rhombohedral CoNiGe₂Si₂ [R3̄m] | DFT (r2SCAN) | electron-phonon resistivity at 300 K: 9 uOhm cm